Calculated properties

Within scalar-relativistic r2SCAN, the boron–barium neutral-atom pair in isolation (minimum-energy electronic state among those found) is found to have a highest occupied orbital energy (1 Å apart) of -3.68 eV, a highest occupied orbital energy (1.1 Å apart) of -3.53 eV, a highest occupied orbital energy (1.2 Å apart) of -3.43 eV, a highest occupied orbital energy (1.3 Å apart) of -3.32 eV, a highest occupied orbital energy (1.4 Å apart) of -3.79 eV and a highest occupied orbital energy (1.5 Å apart) of -3.68 eV.
The etch step *TaBr3 + *Br → TaBr4(g) (the Ta is an adatom, and takes Br from the terrace) on Ta(110) with 3.3×10¹⁴ Br/cm² on its terrace (in-plane supercell area: 1.23 nm2) was studied in r2SCAN+rVV10 (remark: not checked against measurements; a lower path may exist; a structure isn't fully relaxed; its electronic state is in doubt; the saddle may be that of another motion), where its activation barrier equals 0.74 eV and its reverse barrier (from the adsorbed products) equals 0.19 eV.